* Al$_{3}$Zn/a-ZrO$_{2}$ interface: r2SCAN meta-GGA (remark: a learned potential made the glass) vacuum work function of the separated metal slab 4.120 eV, work of separation with slabs frozen at the interface geometry 1.953 J m-2